{"compound": "gas-phase reaction SiF3(OPh) → SiF3 + OPh", "method": "ωB97M-V//PBE0-D3(BJ)", "remark": "not checked against measurements", "bond dissociation enthalpy at 298 K [kJ/mol]": 449.0, "Gibbs energy of reaction at 298 K and 1 bar [kJ/mol]": 396, "Gibbs energy of reaction at 500 K and 1 bar [kJ/mol]": 357, "Gibbs energy of reaction at 700 K and 1 bar [kJ/mol]": 319}
{"compound": "3C-SiC (F-43m) with Bi on 3.7% of the Si sites (1.8×10²¹ cm⁻³)", "system": "periodic array of neutral dopants, at the undoped r2SCAN lattice, no spin-orbit coupling", "method": "HSE06 on r2SCAN geometries", "remark": "this method missed its lab check", "Fermi level above the valence band edge [eV]": 2.883, "optical effective mass of the electrons [m_e]": 0.374, "unscreened plasma energy [eV]": 2.57}
{"compound": "In-Ga-Zn oxide (amorphous, 5:1:6 metal atomic ratio)", "system": "O atom (neighbours Zn at 1.95 Å (which has 4 O), Zn at 1.97 Å (4 O), In at 2.03 Å (5 O); 2.95 Å from the defect) at an O vacancy holding one H (charge -1; as H on metal; the missing O was bonded to 1 In, 1 Ga and 1 Zn; nearest metals Ga at 1.6 Å, In at 2.2 Å, Zn at 2.9 Å, In at 3.3 Å and In at 3.5 Å)", "method": "HSE06 ΔSCF on r2SCAN geometries", "remark": "not checked against measurements; a learned potential made the glass; it may ionize in a larger cell; metals trap two of the electrons, and in HSE06 such forms are almost never as stable as charge +1; without the cell's charged background, about 0.2 eV higher per unit of positive charge", "core-level O 1s binding-energy shift (relative to its element's mean in the defect-free film) [eV]": -0.52}
{"compound": "CH3CH(ads) → CH2CH(ads) + H(ads) on Al-terminated γ-TiAl(110)", "method": "rev-vdW-DF2", "remark": "this method missed its lab check", "activation barrier from the adsorbed reactant [eV]": 1.04}
{"compound": "nitrogen-on-oxygen substitutional defect in amorphous indium-gallium-zinc oxide (In:Ga:Zn molar ratio of 2:3:1)", "system": "threefold O site in the pristine host, with Ga at 1.87 Å and In at 2.12 and 2.14 Å", "method": "r2SCAN", "remark": "a learned potential made the glass; not checked against measurements, and a related check on crystals missed; one site in one model", "transition level above valence band (+1/-1) [eV]": 1.11}
{"compound": "pristine Ru(0001)", "system": "reaction Ru(acac)2(CO)2 → Ru(acac)2(CO)* + CO* (Ru(acac)2(CO)2 = bis(acetylacetonato)dicarbonylruthenium), 1.57 nm² supercell, gas pressure 10 Pa", "method": "transition-state theory on rev-vdW-DF2//r2SCAN+rVV10", "remark": "this method missed its lab check on sticking probabilities; the adsorbed molecule has a nearly broken bond; the product can fall back, so it assumes a further step that takes 1 s", "log10 of the net rate per site in s⁻¹, ignoring competing reactions (150 °C)": 0.6, "log10 of the net rate per site in s⁻¹, ignoring competing reactions (250 °C)": 0.7, "log10 of the net rate per site in s⁻¹, ignoring competing reactions (350 °C)": 0.8, "log10 of the net rate per site in s⁻¹, ignoring competing reactions (450 °C)": 0.9}
{"compound": "a-GaZnO (Ga:Zn = 1:2)", "system": "O atom (neighbours Ga at 1.86 Å (which has 3 O), Zn at 1.98 Å (4 O), Zn at 2.08 Å (4 O), Zn at 2.17 Å (4 O); 3.55 Å from the defect) at an O vacancy holding one H (charge 0; as H on metal; the missing O was bonded to 4 Zn; nearest metals Zn at 1.7 Å, Zn at 2.0 Å, Zn at 2.3 Å, Zn at 2.7 Å and Zn at 3.2 Å)", "method": "HSE06 on r2SCAN geometries", "remark": "not checked against measurements; a learned potential made the glass; it may ionize in a larger cell; this form is never the stable one in HSE06", "isotropic ¹⁷O hyperfine coupling [MHz]": -54.0, "principal ¹⁷O hyperfine value (smallest in size) [MHz]": -41.5, "principal ¹⁷O hyperfine value (middle in size) [MHz]": -42.0, "principal ¹⁷O hyperfine value (largest in size) [MHz]": -78.5}
{"compound": "In-Ga-Zn oxide (amorphous, 2:1:1 metal atomic ratio)", "system": "In atom (bonded to 7 O; to 6 O without the defect; 2.71 Å from the defect) at interstitial H (charge -1; as a hydroxyl; nearest metals Ga at 2.4 Å, In at 2.7 Å, In at 2.7 Å, In at 2.8 Å and In at 2.8 Å)", "method": "r2SCAN", "remark": "such values missed their lab check, which had only other elements; a learned potential made the glass; metals trap two of the electrons, and in HSE06 such forms are almost never as stable as charge +1", "quadrupole coupling C_Q of ¹¹⁵In [MHz]": -144, "field-gradient asymmetry η": 0.61}
{"compound": "low-density a-InGaZnO4 model with ρ = 5.53 g·cm⁻³", "system": "Ga atom (neighbours O at 1.82, 1.84 and 1.88 Å; nearest metal In at 3.09 Å; 1.93 Å from the defect) with the most spin in its sphere at an O vacancy (charge +1; the missing O was bonded to 2 In and 2 Ga; nearest metals Ga at 1.9 Å, In at 2.1 Å, Ga at 2.5 Å, In at 2.6 Å and Ga at 3.4 Å)", "method": "r2SCAN", "remark": "a learned potential made the glass; this form is never the stable one in HSE06", "net s spin on the atom (in its PAW sphere) [electrons]": 0.077, "net p spin on the atom (in its PAW sphere) [electrons]": 0.094, "net d spin on the atom (in its PAW sphere) [electrons]": 0.008}
{"compound": "gas-phase abstraction Ru(dmbd)(CO)3 + NH2 → Ru(CH3C(CH2)C(CH2)CH2)(CO)3 + NH3", "system": "dmbd: 2,3-dimethylbutadiene", "method": "ωB97X-D3(BJ)", "Hirshfeld charge on the Ru in the first product [e]": 0.29, "N-H distance (new bond in the second product) [Å]": 1.01, "N-H Mayer bond order (new bond in the second product)": 1.00, "Hirshfeld charge on the N in the second product [e]": -0.33}
{"compound": "silicon", "space_group": "#227", "system": "ordered alloy formed by replacing 1 out of every 16 Si atoms with Zn, electrically neutral F-43m cell of Si15Zn, shear loading along [11-2] on (111), fully relaxed apart from the imposed shear", "method": "r2SCAN", "strain normal to the plane (at 21% shear strain) [%]": -0.5, "strain normal to the plane (at 24.5% shear strain) [%]": -0.6, "strain normal to the plane (at 28% shear strain) [%]": -0.7, "strain normal to the plane (at 31.5% shear strain) [%]": -0.8, "strain normal to the plane (at 35% shear strain) [%]": -1.2, "strain normal to the plane (at 38.5% shear strain) [%]": -1.6}
{"compound": "the gas-phase dissociative ionization e⁻ + TeMe(NHMe) → TeMe + NHMe⁺ (rearranged) + 2 e⁻", "method": "ωB97M-V//ωB97X-D3(BJ)", "remark": "not checked against measurements", "thermochemical threshold energy at 0 K [eV]": 7.84}
{"compound": "In-Ga-Zn oxide (amorphous, 1:3:6 metal atomic ratio)", "system": "Ga atom (bonded to 4 O; to 5 O without the defect; 2.24 Å from the defect) at an O vacancy holding one H (charge -1; as H on metal; the missing O was bonded to 2 Ga and 2 Zn; nearest metals Ga at 1.8 Å, Ga at 2.2 Å, Zn at 2.4 Å, Zn at 2.6 Å and Zn at 2.9 Å)", "method": "r2SCAN", "remark": "such values missed their lab check; a learned potential made the glass; metals trap two of the electrons, and in HSE06 such forms are almost never as stable as charge +1", "quadrupole coupling C_Q of ⁷¹Ga [MHz]": 11.7, "field-gradient asymmetry η": 0.73}
{"compound": "hexagonal silicon carbide", "space_group": "#186", "system": "substitutional V on the Si site at the Si-core 90° Shockley partial in the basal plane, 4H polytype, Burgers vector 1/3⟨1-100⟩, line along ⟨11-20⟩, glide plane (0001), core structure: glide set, with the double-period reconstruction, one defect per 12.3 Å of line", "method": "dielectric-dependent r2SCAN hybrid on r2SCAN geometries", "remark": "the same calculation in r2SCAN missed its lab check in Si", "binding energy to the dislocation (positive if they attract, charge 0) [eV]": 0.90}
{"compound": "clean molybdenum (110) surface", "system": "ordered monolayer of the phosphonic acid C11H23O3P (R-PO(OH)2 → RPO3H* + ½ H2, R = undec-10-enyl), 3.58 molecules per square nanometre, with 1 in the computational cell", "method": "rev-vdW-DF2", "remark": "this kind of calculation missed its lab check; such changes were mostly too negative", "change in work function on coating [eV]": -1.60}
{"compound": "H-loss channel forming GeH2Cl⁻ in DEA to gaseous GeH3Cl", "method": "CCSD(T)//ωB97X-D3(BJ)", "remark": "not checked against measurements", "thermochemical threshold energy at 0 K [eV]": 1.24}